We ran HSE06 on r²SCAN geometries on an In atom (bonded to 5 O; to 6 O without the defect; 2.24 Å from the defect) at an O vacancy (charge 0; the missing O was bonded to 3 In; nearest metals In at 1.7 Å, In at 2.0 Å, In at 2.2 Å, In at 3.2 Å and In at 3.3 Å) in amorphous In-Ga oxide (In:Ga = 2:1) (remark: such values missed their lab check, which had only other elements; a learned potential made the glass; the sign means little, as η is near 1) and found that its quadrupole coupling C_Q of ¹¹⁵In is -238 MHz.
We ran binary-encounter-Bethe (BEB) theory on G0W0 levels//ωB97X-D3(BJ) on gaseous SnCl3(OH) (name: trichloro(hydroxo)tin) (remark: this method missed its lab check) and found that its peak total electron-impact ionization cross section is 14.8 Å².
When the band of the wag of CH2 bonded to C and Ir (mixed with the rock of CH3 bonded to C; one mode per cell) at the reacting site after the step ZnEt2 → ZnEt* + Et* on bare Ir(111) (1.0 nm² cell) is calculated with PBEsol (remark: such values missed their lab check in r2SCAN+rVV10; the product may have lower forms), the harmonic wavenumber is 1100 cm-1.
When an O atom (bonded to 1 In, 1 Ga and 2 Zn; 3.80 Å from the defect) at interstitial H (charge +1; as a hydroxyl; nearest metals Zn at 2.5 Å, Zn at 2.5 Å, Ga at 2.5 Å, In at 2.7 Å and In at 3.2 Å) in amorphous phase of In-Ga-Zn-O with 2:1:2 cation stoichiometry is calculated with LAK on r²SCAN geometries (remark: such values missed their lab check; a learned potential made the glass), the quadrupole coupling C_Q of ¹⁷O is -2.77 MHz.